Simulation summary

amorphous In-Ga oxide (In:Ga = 1:5), Ga atom (bonded to 5 O; 2.91 Å from the defect) at interstitial H (charge +1; as a hydroxyl; nearest metals Ga at 2.4 Å, Ga at 2.6 Å, In at 2.7 Å, Ga at 2.9 Å and Ga at 3.6 Å) by LAK on r²SCAN geometries (remark: such values missed their lab check; a learned potential made the glass) → ⁷¹Ga NMR quadrupolar coupling parameter C_Q -20.1 MHz